Computed values

Task: estimate the DFT-PBEsol result for Ru on Rh's site at the 1/2⟨110⟩ edge dislocation in Rh [Fm-3m] (Burgers vector 1/2⟨110⟩, line along ⟨112⟩, glide plane (111), one defect per 9.3 Å of line) (remark: the same calculation in r2SCAN missed its lab check in other metals; only the best place tried, as it's hardly bound or is repelled).
Answer: binding energy to the dislocation (positive = attractive) 0.02 eV

Task: estimate the transition-state theory on PBE0-D3(BJ) result for the gas-phase reaction Hf(NEtMe)4 → Hf(NHMe)(NEtMe)3 + C2H4 (remark: not checked against measurements).
Answer: log10 of the high-pressure-limit rate constant in s⁻¹ at 200 °C -17.0, log10 of the high-pressure-limit rate constant in s⁻¹ at 300 °C -11.8 and log10 of the high-pressure-limit rate constant in s⁻¹ at 400 °C -8.1

Q: What does ωB97M-V/SMD//B3LYP-D4 give for HF + Sn(OH)3(OGa(OH)2(H2O)) → Ga(OH)3(H2O) + SnF(OH)3 (in water) (undissociated molecules at 1 mol/L in pure water, no explicit solvent) (remark: checked against only a few measurements; the continuum hydrates HF too weakly)?
A: The G(products) − G(reactants) at 25 °C is -26.7 kJ/mol and the ΔE_rxn (electronic) is -3.4 kJ/mol.

Task: estimate the ωB97M-V/SMD//B3LYP-D4 result for the aqueous cleavage of the Sn-O bond of Sn(CH3)(OH)2-OSn(OH)2CH3 (a cluster model of a tin-oxo resist) by HF2⁻ with NH4⁺ (3 further explicit waters, etchant at 1 mol/L, its parts already together, a path on which the metal first binds the new group) (remark: this method missed its lab check; includes the metal's uptake of water; the metal may hold too few waters; forms with a further bridge, which can be much lower, were left out).
Answer: E_elec(RC) rel. to isolated reactants -64.8 kJ/mol, electronic energy change from the separated reactants to the first transition state (forming the Sn-F bond) -62.9 kJ/mol, relative electronic energy of IM1 with the bond uncleaved and a new non-water group on the metal center (separated reactants as zero) -119.2 kJ/mol, electronic energy of TS2 (Sn–F bond formation) relative to separated reactants -73.4 kJ/mol, E_el(INT2) − E_el(separated reactants) with the bond intact and a new non-H2O ligand on the metal -111.8 kJ/mol and ΔE‡ of TS3 for 2 H transfers, measured from the separated reactants -82.4 kJ/mol

Task: estimate the scalar-relativistic r2SCAN result for an isolated neutral Ga–Cs atom pair (lowest electronic state found, spin-unrestricted).
Answer: N↑ − N↓ at 2.6 Å separation 2 and N↑ − N↓ at 2.8 Å separation 2

Task: estimate the PBE0-D3(BJ)//ωB97X-D3(BJ) result for the gas-phase ion-pair process e⁻ + Si(SH)3 → Si(SH)2⁺ + SH⁻ + e⁻ (remark: not checked against measurements).
Answer: thermodynamic threshold energy at 0 K 8.46 eV

Task: estimate the r2SCAN-D4//ωB97X-D3(BJ) result for the gas-phase dissociation GeMeBr2 → GeMeBr + Br (remark: not checked against measurements).
Answer: 0 K bond dissociation energy 2.31 eV

Task: estimate the optB88-vdW//rev-vdW-DF2 result for *SiF2I2 → *SiFI2 + *F on t-MoSi2(112) (tetragonal phase, Si-terminated) (remark: the same calculation in rev-vdW-DF2 missed its lab check).
Answer: forward barrier E_a,fwd, referenced to the adsorbed reactant 0.81 eV and E_TS − E(gas-phase reactant) 0.15 eV

Q: What does r2SCAN+rVV10 give for atomic H adsorbed on Ru(0001), with a quarter layer of O in hcp hollows (2×2) (coverage 0.99 per nm²)?
A: The shortest H(adsorbate)-Ru(surface) bond length is 1.87 Å.

Task: estimate the ωB97M-V/SMD//B3LYP-D4 with no outer waters result for the aqueous [Mn(OH)4]²⁻ ion (tetrahedral, sextet).
Answer: HOMO energy -7.702 eV, E(LUMO) (may correspond to a diffuse state) 0.874 eV, continuum solvation free energy ΔG_solv -947.8 kJ/mol and μ (center-of-mass origin) 4.83 D

Task: estimate the DFT-PBEsol result for the band of the rock of CH3 bonded to Si (mixed with the antisymmetric Si-C stretch of CH3 bonded to Si; the 2nd highest in wavenumber of 3 such; 2 modes per cell) at the reacting site after the step O-H* + SiMe3(NMe2) → O-SiMe3* + HNMe2 on OH-terminated 4H-SiC(0001) (one OH per surface Si atom) (1.0 nm² cell) (remark: not checked against measurements; an idealized termination; the product may have lower forms).
Answer: absolute IR intensity A per cell (E-field perpendicular to the surface) 1.3 km/mol

Task: estimate the HSE06 on r2SCAN geometries result for an O atom (bonded to 2 In and 1 Ga; 3.00 Å from the defect) at interstitial H (charge -1; as H on metal; nearest metals Ga at 1.7 Å, In at 2.0 Å, Ga at 2.7 Å, In at 3.3 Å and In at 3.3 Å) in amorphous In-Ga oxide (In:Ga = 1:1) (remark: such values missed their lab check; a learned potential made the glass; usually not the lowest form at this charge).
Answer: ¹⁷O QCC (C_Q) 3.47 MHz

Task: estimate the r2SCAN molecular dynamics result for one impact of a neutral 15 eV He atom on bare W(100) (incident along the normal, on a line that passes 1.87 Å from W at the top and 0.60 Å from W 1.5 Å below the top, slab at 0 K, depths below the host's highest atom, negative above it) (remark: one trajectory, not a mean).
Answer: increase in potential energy at t = 15.4 fs 11.39 eV, increase in potential energy at t = 18 fs 6.54 eV, increase in potential energy at t = 24.5 fs 6.59 eV, increase in potential energy at t = 30.6 fs 2.84 eV, increase in potential energy at t = 38.5 fs 0.60 eV and increase in potential energy at t = 43.5 fs 0.50 eV

Task: estimate the hybrid DFT (HSE06) result for Mg-site Pd (PdMg) in magnesium oxide (MgO) (in its lowest form at each charge) (remark: the supercell may bias an open shell's anisotropy; not checked against measurements).
Answer: minimum dE_f/dε over defect orientations for biaxial tensile strain in the (001) plane, q = +1, E_F at the VBM -80 meV/%, maximum dE_f/dε over defect orientations for biaxial tensile strain in the (001) plane, q = +1, E_F at the VBM 15 meV/%, dE_f/dε for uniaxial stress ∥ [110] (ε > 0 in tension, q = +1, E_F = E_VBM, min. over orientations) -38 meV/% and max. dE_f/dε over orientations (uniaxial stress ∥ [110], tensile ε > 0, q = +1, E_F = E_VBM) 7 meV/%

Q: What does rev-vdW-DF2//PBE0-D3(BJ) give for the gas-phase reaction Rh(C2H4)2Cp → Rh(C2H4)Cp + C2H4 (remark: not checked against measurements)?
A: The enthalpy change for the reaction at 298 K is 172.5 kJ/mol.

Q: What does r2SCAN ΔSCF on HSE06 geometries give for a Si atom (bonded to 1 O at 1.68 Å and 2 Si at 2.40 Å; 2.5 Å from the defect's centre; 1.3 Å into the Si from the interface) at a regular Si-Si bond with added H (charge -1; 1.2 Å into the Si from the interface) in a stack of (001) silicon with a nitrided SiO2 dielectric (remark: atoms' shifts narrowly missed their lab check; one small model of the interface; atoms move off their sites; the frozen core made Si's shifts 12% too large in test molecules)?
A: The Si 2p core-level shift relative to the same atom in the defect-free structure is -1.10 eV.

Q: What does HISS give for Ga-site Ru (RuGa) in gallium arsenide (GaAs) (net spin 0 μB at charge +1 and 1 μB at charge 0) (remark: this method missed its lab check)?
A: The (+1/0) CTL above the VBM is 0.61 eV and the (+1/0) CTL below the CBM is 1.10 eV.

Task: estimate the ωB97X-D3(BJ) result for the transition state for the gas-phase ligand-exchange reaction TaF5 + Si2H6 → TaHF4 + SiH3SiH2F (singlet path).
Answer: forming Si–F bond length 1.90 Å and Mayer bond order of the incipient Si···F bond 0.50

Q: What does ωB97M-V//ωB97X-D3(BJ) give for the gas-phase dissociative electron attachment e⁻ + OsMe → Os⁻ + CH3 (remark: not checked against measurements)?
A: The thermodynamic threshold energy at 0 K is 1.68 eV.

Q: What does rev-vdW-DF2//r2SCAN+rVV10 give for AlMe2Cl adsorbed on bare wurtzite ZnO(10-10) (coverage 0.75 per nm², reacted: split into AlCH3Cl (on O and Zn) and CH3 (on Zn), 1 Al-C bond opened) (remark: not checked against measurements; counts from the monomer, though the vapour can be largely dimers; other products may be lower)?
A: The E_ads for reactive adsorption from the gas phase (negative if exothermic) is -2.96 eV.

Task: estimate the PBE0-D3(BJ) result for gaseous Si(iPr)4.
Answer: total dipole moment 0.00 D, HOMO level -7.25 eV, calculated E_gap (HOMO-LUMO) 7.01 eV, E_ZPVE 989.5 kJ/mol, absolute entropy at 298 K (standard state) 564 J/(mol K) and calculated harmonic wavenumber of the strongest IR absorption band 3030 1/cm

Task: estimate the CCSD(T)//ωB97X-D3(BJ) result for gaseous ZnCp (name: (cyclopentadienyl)zinc) (remark: not checked against measurements).
Answer: ionization energy without geometry relaxation 7.88 eV, adiabatic ionization energy (AIE) 7.49 eV, vertical electron affinity 1.26 eV, EA_ad 1.71 eV and VDE (anion) 2.77 eV

Q: What does DFT-PBEsol give for the band of the Ge-B stretch of BH2 bonded to two Ge (mixed with the skeletal bend at GeH bonded to B, Ge and two Si; the higher in wavenumber of 2 such; one mode per cell) at the reacting site after the step BH3(g) + H* → BH2* + H2(g) (at a surface Ge atom next to Ge) on H-terminated Si(001)-(2×1) (2.4 nm² cell) (remark: the product may have lower forms)?
A: The d_avg of the bonds involved in the stretching mode is 1.983 Å.

Q: What does r2SCAN+rVV10 give for the etch step (*O)Si(OH)3 + H2O(g) + H2O(g) → *OH + H2O(g) + Si(OH)4(g) (H2O breaking the last Si-O back bond, with a second H2O as the proton's relay; once the site has reacted with 1 H2O) on α-quartz SiO2(0001) with a silanol number of 9.7 OH/nm² (all geminal) (1.44 nm² cell) (remark: this method missed its lab check on barriers; a better way to the gas may need less; a higher saddle may lie on the way)?
A: The overall energy barrier (largest increase from any state to a subsequent one, including desorption) is 2.49 eV.

Task: estimate the r2SCAN+rVV10//rev-vdW-DF2 result for AlH(EtCp) adsorbed on Al/Ni-terminated NiAl(110) (remark: the same calculation in rev-vdW-DF2 missed its lab check; some starts fell apart, so it may be short-lived).
Answer: formation energy, ΔE_form, using solid Al, CH4 gas and H2 gas as references 6.31 eV

Q: What does RPBE//rev-vdW-DF2 give for the dissociation of adsorbed CH3C(CH2)CH3 into adsorbed CH3C(CH2)CH2 and H on Mo(321)?
A: The forward barrier E_a,fwd, referenced to the adsorbed reactant is 0.45 eV and the E_TS − E(gas-phase reactant) is -0.34 eV.

Q: What does DFT (r2SCAN) give for an In atom (neighbours O at 2.09, 2.11, 2.15 and 2.21 Å; nearest metal In at 3.15 Å; 2.01 Å from the defect) with the most spin in its sphere at an O vacancy holding one H (charge 0; as H on metal; the missing O was bonded to 2 In, 1 Ga and 1 Zn; nearest metals In at 2.0 Å, In at 2.1 Å, In at 2.5 Å, Zn at 2.6 Å and Ga at 3.2 Å) in amorphous In-Ga-Zn oxide (In:Ga:Zn = 3:1:1) (remark: not checked against measurements; a learned potential made the glass; this method's Ga and In couplings were 30 to 70% too small in two measured radicals; the isotropic part lacks core polarization; this form is never the stable one in HSE06)?
A: The ¹¹⁵In Fermi contact hyperfine coupling is 2420 MHz, the principal value of A(¹¹⁵In) with the smallest magnitude is 2350 MHz, the intermediate-magnitude principal value of the ¹¹⁵In hyperfine tensor is 2354 MHz and the A_max(¹¹⁵In) (hyperfine principal value of largest magnitude) is 2557 MHz.

Q: What does scalar-relativistic ωB97M-V give for an isolated neutral Se–Tl atom pair (lowest electronic state found, relative to the separate atoms) (remark: not checked against measurements)?
A: The V(r = 0.35 Å) is 9448.5 eV, the V(r = 0.4 Å) is 6525.4 eV, the V(r = 0.45 Å) is 4609.4 eV, the V(r = 0.5 Å) is 3283.1 eV, the V(r = 0.6 Å) is 1751.4 eV and the V(r = 0.7 Å) is 1012.4 eV.

Q: What does r2SCAN+rVV10//rev-vdW-DF2 give for atomic phosphorus adsorbed on Si-terminated NbSi2(10-12) (remark: the same calculation in rev-vdW-DF2 missed its lab check)?
A: The energy of formation from PH3(g) and H2(g) is -1.45 eV.

Task: estimate the transition-state theory on ωB97M-V//PBE0-D3(BJ) result for the gas-phase reaction Rh(iPr-amd)3 + H2 → RhH(iPr-amd)2 + HiPr-amd (iPr-amd: N,N'-diisopropylacetamidinato) (remark: not checked against measurements; oxidative addition wasn't searched).
Answer: log10 of the rate per molecule in s⁻¹ at a co-reactant partial pressure of 100 Pa and 200 °C -9.8, log10 of the rate per molecule in s⁻¹ at a co-reactant partial pressure of 100 Pa and 300 °C -7.3 and log10 of the rate per molecule in s⁻¹ at a co-reactant partial pressure of 100 Pa and 400 °C -5.5

Task: estimate the r2SCAN+rVV10 result for polar orthorhombic (Pca21) Hf0.5Zr0.5O2 with Ge on 6.25% of the cation sites (clamped to the polar phase's (001) plane at +2% biaxial strain, in its own lowest orientation, one quasi-random Hf15Zr15Ge2O64 cell).
Answer: effective coordination number around O 3.1 and mean interatomic distance from O to its bonded neighbors 2.110 Å

Task: estimate the LAK on r2SCAN geometries result for 4H-SiC:Al (P63mc, [Al] = 3.0×10²¹ cm⁻³, 6.25% of Si sites) (periodic array of neutral dopants, site beside 4 C (hexagonal), at the undoped r2SCAN lattice, site symmetry 3m, no spin-orbit coupling) (remark: not checked against measurements; another form is close in energy, and other methods may prefer it).
Answer: host-core-aligned shift of the valence band maximum (VBM) with doping 0.225 eV, fraction of spectral weight preserved at the valence band edge 77 %, Al character of the VBM 5.9 %, change in CBM energy due to doping, with the host atom cores as reference 0.130 eV, spectral weight P_Km(k) of the conduction band edge state 99 % and Al character at the bottom of the conduction band 1.7 %